Simulation summary

Formula & Symmetry & Case & Functional & Remark & Result \\
\hline
Co$_6$Pd & C2/m, No. 12 & -2% biaxial strain in the (100) plane & WC & - & DOS near E$_F$ (about ±0.2 eV) 1.041 states/eV per atom; spin polarisation in the vicinity of the Fermi level -70.70 %; maximum site-projected spin moment 1.682 μB \\
Co2NiSi6 & P-3m1 & -1.2% biaxial strain in the (11-20) plane & LDA & - & DOS near E$_F$ (about ±0.2 eV) 0.235 states/eV per atom \\
CuSnO2 & P4mm & - & LDA & - & DOS near E$_F$ (about ±0.2 eV) 0.422 states/eV per atom; Fermi velocity averaged over the Fermi surface 3.365 10⁵ m/s \\
VNbO$_4$ & - & isolated sheet & PBE & - & DOS near E$_F$ (about ±0.2 eV) 0.570 states/eV per atom \\
Re & P63/mmc & +2% uniaxial strain along [0001] & PBE & - & DOS near E$_F$ (about ±0.2 eV) 0.714 states/eV per atom; Fermi velocity averaged over the Fermi surface 5.508 10⁵ m/s; E(ε) − E(0) 10.01 meV atom⁻¹; uniaxial normal stress (compression negative) 10.74 GPa \\
LaAg$_3$Si$_2$ & P6/mmm, No. 191 & - & PBE & - & DOS near E$_F$ (about ±0.2 eV) 0.483 states/eV per atom; shear modulus (VRH average) 34.83 GPa; VRH Young's modulus 92.01 GPa; elastic constant C$_{11}$ 129.7 GPa; elastic constant C$_{12}$ 64.77 GPa; elastic constant C$_{13}$ 58.40 GPa \\
AgTe$_3$ & Im-3m, No. 229 & +0.75% uniaxial strain along [111] & PBE & doubtful & DOS near E$_F$ (about ±0.2 eV) 0.416 states/eV per atom; Fermi velocity averaged over the Fermi surface 8.071 10⁵ m/s \\
SbVP$_2$Br$_2$ & P-6m2, No. 187 & - & r2SCAN & - & DOS near E$_F$ (about ±0.2 eV) 0.491 states/eV per atom \\
ScMn$_2$Sb$_2$ & P-3m1, No. 164 & +2.4% biaxial strain in the (0001) plane, other dimensions held & AM05 & - & DOS near E$_F$ (about ±0.2 eV) 0.809 states/eV per atom; maximum site-projected spin moment 3.523 μB \\
HfNbCN & R3m, No. 160 & +3% uniaxial strain along [1-100] & r2SCAN & - & DOS near E$_F$ (about ±0.2 eV) 0.332 states/eV per atom; Fermi velocity averaged over the Fermi surface 6.613 10⁵ m/s; E(ε) − E(0) 13.73 meV atom⁻¹; uniaxial normal stress (compression negative) 12.82 GPa \\
Cr$_3$Fe$_3$Ni$_2$C$_2$ & P-4m2, No. 115 & -0.8% uniaxial strain along [110] & PBEsol & doubtful & DOS near E$_F$ (about ±0.2 eV) 1.056 states/eV per atom; spin polarisation in the vicinity of the Fermi level -19.39 %; maximum site-projected spin moment 1.645 μB; E(ε) − E(0) 0.632 meV atom⁻¹; uniaxial normal stress (compression negative) -2.281 GPa \\
Li$_2$AuBi & Fm-3m, No. 225 & - & r2SCAN+D3(BJ) & - & DOS near E$_F$ (about ±0.2 eV) 0.278 states/eV per atom; Fermi velocity averaged over the Fermi surface 11.22 10⁵ m/s \\
Mg2PdZn & P4/mmm & -2% uniaxial strain along [110] & LDA & - & DOS near E$_F$ (about ±0.2 eV) 0.306 states/eV per atom; uniaxial normal stress (compression negative) -2.018 GPa \\
ZrRuSi$_2$ & P4/mmm, No. 123 & - & PBE & - & DOS near E$_F$ (about ±0.2 eV) 0.544 states/eV per atom; Fermi velocity averaged over the Fermi surface 5.021 10⁵ m/s \\
NbCrN$_2$ & P-6m2, No. 187 & - & PBE & - & DOS near E$_F$ (about ±0.2 eV) 0.593 states/eV per atom; Fermi velocity averaged over the Fermi surface 2.191 10⁵ m/s; maximum site-projected spin moment 0.724 μB \\
In$_2$Bi & P6$_3$/mmc, No. 194 & - & PBEsol & doubtful & DOS near E$_F$ (about ±0.2 eV) 0.398 states/eV per atom \\